## oxygen monovacancy in the near-interface region of HfO₂/SiO₂ on (001) Si₀.₇₅Ge₀.₂₅ under Si-matched in-plane strain, 0.1 Å into the amorphous SiO2 from interface 1, the upper (001) face of Si0.75Ge0.25 against SiO2, at a site bonded to 2 Si
HSE results
remark: one site in one model; one charge is only metastable; this method missed its lab check; includes rebonding
E_T,vert(-1→0) − E_V(Si₀.₇₅Ge₀.₂₅): 0.33 eV
E_rel (q: -1 → 0, after the vertical transition): 2.49 eV
configuration-coordinate difference ΔQ between the 0 and -1 charge states: 10.0 amu^½ Å

## interstitial H near the Si₀.₇₅Ge₀.₂₅/Si(001) interface, with the Si₀.₇₅Ge₀.₂₅ pseudomorphic, Si₀.₇₅Ge₀.₂₅ side of interface 1, 8.3 Å in, coordinated by 2 Si when charged +1 and by 1 Si when charged -1
HSE results
remark: one site in one model; a metastable level; this method missed its lab check; includes rebonding
E_T,vert(-1→0) − E_V(Si₀.₇₅Ge₀.₂₅): 0.03 eV
E_rel (q: -1 → 0, after the vertical transition): 0.19 eV
configuration-coordinate difference ΔQ between the 0 and -1 charge states: 5.6 amu^½ Å

## Si vacancy close to the SiO₂/strained Si₀.₇₅Ge₀.₂₅(001) interface (in-plane lattice constant of Si), 8.9 Å from interface 2 on the Si₀.₇₅Ge₀.₂₅ side, at a site with 1 Ge and 3 Si nearest neighbours
HSE results
remark: one site in one model; a nearby site is lower; a lower state of another sort isn't counted; not converged with the cell's size; this method missed its lab check; includes rebonding
E_T,vert(-1→-2) − E_V(Si₀.₇₅Ge₀.₂₅): 0.91 eV
E_rel (q: -1 → -2, after the vertical transition): 0.31 eV
E_T,vert(-2→-1) − E_V(Si₀.₇₅Ge₀.₂₅): 0.44 eV
E_rel (q: -2 → -1, after the vertical transition): 0.15 eV
configuration-coordinate difference ΔQ between the -1 and -2 charge states: 3.7 amu^½ Å